compound	symmetry	method	result
Y3RuZn	Fmmm	r2SCAN	interband ε2 (0.5 eV) 69; interband ε2 (0.75 eV) 46; interband ε2 (1 eV) 36; interband ε2 (1.25 eV) 27; interband ε2 (1.5 eV) 22; interband ε2 (2 eV) 18
Zr4Mn7Ge6	Im-3m	r2SCAN	interband ε2 (3 eV) 15; interband ε2 (5 eV) 12
Y4PdPt3	Pm	r2SCAN	interband ε2 (0.5 eV) 42; interband ε2 (0.75 eV) 43; interband ε2 (1 eV) 37; interband ε2 (1.25 eV) 25; interband ε2 (1.5 eV) 17; interband ε2 (2 eV) 12
Ti2NbGa3	Cmmm	r2SCAN	interband ε2 (3 eV) 14; interband ε2 (5 eV) 12